Simulation summary

Crystal; Space group; System; Functional; Calculated E_g^dir [eV]
hexagonal CsSrCO3F; P-6m2, #187; -1% biaxial strain in the (11-20) plane; DD-PBE0; 8.184